Calculated properties

Zn3Te2Se (space group Cc) | r2SCAN+rVV10 | C44: 23.3 GPa | C55: 23.1 GPa | C66: 29.9 GPa | C15: 9.2 GPa | C25: -9.1 GPa | C35: 0.0 GPa
LaB2C (space group Pbam) | r2SCAN | maximum ρλ over the transport axes: 30.8 ×10⁻¹⁶ Ω m²
BiInSnBr6 (space group P-31c) | r2SCAN+rVV10 | formation energy from the elements: -0.8 eV/atom
Na$_{4}$ZnPd$_{3}$O$_{8}$ (space group No. 12) | r2SCAN | VB1–VB2 splitting: 0.54 eV